First-principles data

Within SevenNet-l3i5 (machine-learned potential), Mn2FeNi (P4mm) (+1.5% uniaxial strain along [100]) is found to have an energy relative to the unstrained cell of 1.984 meV/atom and a uniaxial stress, positive in tension of 3.713 GPa. trigonal Au2 Li1 (P-3m1, no. 164) (+1.2% biaxial strain parallel to (0001)) was studied in SevenNet-l3i5 (machine-learned potential), where its energy relative to the unstrained cell equals 3.421 meV/atom and its mean in-plane stress, positive in tension equals 2.606 GPa. orthorhombic ordered Mg₀.₄Zn₀.₆O (Imm2, no. 44) (-1.5% biaxial strain parallel to (001)) was studied in rigid-ion Morse (force field), where its energy relative to the unstrained cell equals 1.290 meV/atom and its mean in-plane stress, positive in tension equals -1.215 GPa. Within CHGNet 0.3.0 (machine-learned potential), Hf2Ti3N5 (Immm) (+1.6% biaxial strain in the (001) plane, other dimensions held) is found to have an energy relative to the unstrained cell of 7.725 meV/atom and a mean in-plane stress, positive in tension of 7.232 GPa. Within PBE, trigonal Cu6 Se5 Te1 (P3m1, no. 156) (-1% biaxial strain parallel to (0001)) is found to have an energy relative to the unstrained cell of 1.511 meV/atom and a mean in-plane stress, positive in tension of -1.109 GPa. In2O3 (R-3) (+5.4% shear strain between [0001] and [11-20]) was studied in r2SCAN, where its energy relative to the unstrained cell equals 6.264 meV/atom and its shear stress equals 2.747 GPa. Within PET-OMAD-S (machine-learned potential), hexagonal Si2 Ta1 Ti1 (P-6m2, no. 187) (+1.12% shear, axes [11-20] and [0001]) is found to have an energy relative to the unstrained cell of 0.896 meV/atom and a shear stress of 1.687 GPa. Pt3IrAl4 (R3) (+1% uniaxial strain along [0001]) was studied in PET-MAD-S 1.6 (machine-learned potential), where its energy relative to the unstrained cell equals 0.986 meV/atom and its uniaxial stress, positive in tension equals 2.084 GPa. Within SevenNet-l3i5 (machine-learned potential), orthorhombic Ge2 Ni1 Pd1 (Pmn2₁, no. 31) (+0.75% biaxial strain parallel to (001)) is found to have an energy relative to the unstrained cell of 0.604 meV/atom and a mean in-plane stress, positive in tension of 0.856 GPa. Within PBE, monoclinic Hf1 Nb1 O8 Si2 (P2, no. 3) (-1.2% [100] uniaxial strain) is found to have an energy relative to the unstrained cell of 0.812 meV/atom and a uniaxial stress, positive in tension of -1.685 GPa. Ge5SiN8 (F-43m) (+1% uniaxial strain along [001]) was studied in PET-MAD-S 1.6 (machine-learned potential), where its energy relative to the unstrained cell equals 0.934 meV/atom and its uniaxial stress, positive in tension equals 3.108 GPa. Within PBEsol, trigonal O8 Si3 Ti1 (P3m1, no. 156) (+1.2% [1-100] uniaxial strain) is found to have an energy relative to the unstrained cell of 0.827 meV/atom and a uniaxial stress, positive in tension of 1.304 GPa.